Task: estimate the DFT-r2SCAN result for CsCaCO$_3$F (P-6m2) (remark: without LO-TO splitting).
Answer: highest-frequency Γ mode without LO–TO splitting 1473 1/cm

Task: estimate the DFT-r2SCAN result for Nb5Ga (P2/m) (+1.5% uniaxial strain along [100]) (remark: without LO-TO splitting).
Answer: highest-frequency Γ mode without LO–TO splitting 237 1/cm

Task: estimate the PET-MAD-S 1.6+D3(BJ) (machine-learned potential) result for InAl4As4Bi (R3m) (remark: without LO-TO splitting).
Answer: highest-frequency Γ mode without LO–TO splitting 386 1/cm

Task: estimate the PET-OMat-S (machine-learned potential) result for ordered Cd$_{0.8}$Zn$_{0.2}$Se$_{0.2}$Te$_{0.8}$ (R3m) (remark: without LO-TO splitting).
Answer: highest-frequency Γ mode without LO–TO splitting 179 1/cm

Task: estimate the DFT-PBEsol result for LaZnPO (R-3m) (-1.5% uniaxial strain along [11-20]) (remark: without LO-TO splitting).
Answer: highest-frequency Γ mode without LO–TO splitting 409 1/cm

Task: estimate the DFT-HSE06 result for Ti$_4$IrAu (P4/mmm) (remark: without LO-TO splitting).
Answer: highest-frequency Γ mode without LO–TO splitting 364 1/cm

Task: estimate the GFN1-xTB (tight binding) result for ordered Sn$_{0.125}$Ge$_{0.125}$Si$_{0.75}$ (Pmm2) (external pressure of 1 GPa) (remark: without LO-TO splitting).
Answer: highest-frequency Γ mode without LO–TO splitting 472 1/cm

Q: What does BEEF-vdW give for MgCuZn$_2$ (I4/mmm) (remark: without LO-TO splitting)?
A: The highest-frequency Γ mode without LO–TO splitting is 271 1/cm.